First-principles data

At the r2SCAN+rVV10 on rescaled rev-vdW-DF2 geometries level, Sn in place of one Rh atom 4.3 Å below the Rh(111) surface (remark: the same calculation in rev-vdW-DF2 missed its lab check on pure metals; the slab may have a lower magnetic state) shows a ΔE$_{sub}$ for host + α-Sn(s) → Sn-substituted host + Rh(s) of -0.54 eV.

According to RPBE on rescaled rev-vdW-DF2 geometries, a single Al_Ir defect on a site 0.7 Å under the stepped (211) surface of Ir (remark: the same calculation in rev-vdW-DF2 missed its lab check on pure metals) has an E$_f$(Al_Ir) with respect to solid Al and Ir of -1.97 eV and an E$_{seg}$ (vs. equivalent site 4.6 Å deep, negative when this site is preferred) of -0.66 eV.

At the RPBE on rescaled rev-vdW-DF2 geometries level, Ti in place of one Mo atom 0.6 Å below the Si-terminated Mo3Si(110) surface (remark: the same calculation in rev-vdW-DF2 missed its lab check on pure metals) shows an E$_f$(Ti_Mo) with respect to solid Ti and Mo of -1.02 eV and an E$_{seg}$ (vs. equivalent site 4.1 Å deep, negative when this site is preferred) of -0.27 eV.

According to RPBE on rescaled rev-vdW-DF2 geometries, substitutional O at the Si site 5.1 Å below the Si/Ti-terminated Ti$_5$Si$_3$(0001) surface (off-site relaxation of O) (remark: the same calculation in rev-vdW-DF2 missed its lab check on pure metals) has an O-for-Si substitutional energy with μ(O) = E(H$_2$O, gas) − E(H$_2$, gas) and μ(Si) = E(solid Si) per atom of 1.78 eV.